Calculated properties

| Crystal | Method | Remark | Result |
|---|---|---|---|
| R-3m SrCN2(01-12)/P31c Si3N4(10-10) | r2SCAN+rVV10 | - | work of separation 1.93 J/m²; shortest distance across 1.76 Å; interface dipole -2.74 eV |
| P63mc CdSe(10-10)/F-43m CdTe(110) | r2SCAN+rVV10 | - | work of separation 0.259 J/m²; shortest distance across 2.79 Å; interface dipole 0.321 eV |
| P21 HfZrO4(001) [ferroelectric hafnia (100)]/P21/c TaON(100) | r2SCAN+rVV10 | - | work of separation 3.22 J/m²; shortest distance across 2.03 Å; interface dipole -0.515 eV |
| I4/mmm TiGa3(101) on R-3m As(0001) | r2SCAN+rVV10 | - | work of separation 1.31 J/m²; shortest distance across 2.44 Å; contact potential -0.0219 eV |
| P63/mmc Mg(10-10)/I4/mmm TiH2(101) | r2SCAN+rVV10 | - | work of separation 1.65 J/m²; shortest distance across 1.96 Å; contact potential -0.488 eV |
| Fm-3m LiI(100) on I-4 ZnIn2Te4(001), fit 2 | r2SCAN+rVV10 | - | work of separation 0.474 J/m²; shortest distance across 2.82 Å; interface dipole -0.674 eV |
| P63/mmc MoSe2(0001)/Fm-3m SrTe(100) | r2SCAN+rVV10 | - | work of separation 0.329 J/m²; shortest distance across 3.59 Å; interface dipole 0.174 eV |
| Ir(111)/Sr-terminated SrHfO3(101) stack | r2SCAN+rVV10 | this method failed a lab check: a work of adhesion's change between two substrates | work of separation 1.02 J/m²; work of adhesion (at most twice the metal's surface energy) 1.02 J/m²; contact angle 130 degrees |
| Pnma YCrO3(100)/Pm-3m LaAlO3(110) | r2SCAN+rVV10 | - | work of separation 3.70 J/m²; shortest distance across 1.88 Å; interface dipole -0.108 eV |
| Fm-3m Au(100)/Ibam Na3AgO2(110) | r2SCAN+rVV10 | this method failed a lab check: work of separation | work of separation 1.11 J/m² |
| Pmn21 Cu2ZnSiS4(010)/Fd-3m ZnAl2S4(111) | r2SCAN+rVV10 | - | work of separation 0.925 J/m²; shortest distance across 2.25 Å; interface dipole 0.223 eV |
| R-3m YOF(0001)/P-3m1 CaCd2As2(0001) | r2SCAN+rVV10 | - | work of separation 0.362 J/m²; shortest distance across 2.66 Å; interface dipole -0.487 eV |